First-principles data

initially clean rutile TiO2(110) with 3.5 adsorbed HBr molecules per nm², 1.15 nm² supercell by r²SCAN+rVV10 (remark: from a provisional projection; sensitive to the slab's thickness) -> arithmetic mean of the Br-Ti ICOHP over added Br atoms bonded to 1 Ti -3.72 eV, ICOBI-derived mean bond order of Br–Ti bonds formed by added Br having 1 Ti in the first coordination shell 0.86
TiN(100) slab, initially bare, with Br surface coverage of 1.4 atoms per square nanometre, 0.71 nm² supercell by r²SCAN+rVV10 (remark: from a provisional projection) -> arithmetic mean of the Br-Ti ICOHP over added Br atoms bonded to 1 Ti -3.40 eV, ICOBI-derived mean bond order of Br–Ti bonds formed by added Br having 1 Ti in the first coordination shell 0.67